With mBEEF, we obtain for rhombohedral Ru15SSi16 (No. 146) a computed widest DOS gap near the Fermi level EF of 0.297 eV and a computed E_LUMO − E_HOMO of 0.000 eV.
With r2SCAN+D3(BJ)-ATM, we obtain for monoclinic Mg4Al2Ta2SeN7 (No. 9) (intermediate pair configuration) a computed widest DOS gap near the Fermi level EF of 3.000 eV and a computed E_LUMO − E_HOMO of 0.000 eV.